[r²SCAN+rVV10] AgInSiS₄ (I4̄, no. 82): density = 3.81 g/cm³, decomposition energy ΔEd (compound minus competing phases) = 8 meV/atom, atomisation energy per atom = 3.93 eV per atom
[HSE06] ordered Mg₀.₁₂₅Zn₀.₈₇₅O (Cm, no. 8): calculated band gap = 2.8 eV